- isolated Ir adatom on Cu(111) under 3% biaxial tensile strain: r²SCAN+rVV10 (remark: functionals disagree on its spin) distance to the nearest Cu atom (at its lowest site) 2.33 Å, height above the clean surface's outermost atom (at its lowest site) 1.67 Å, Bader charge (at its lowest site) -0.44 e, magnitude of its Hirshfeld spin moment (at its lowest site) 1.07 μB